r²SCAN run on In₂AuDy (I4/mmm) finished: shear modulus of elasticity = 34 GPa, tensile modulus = 89 GPa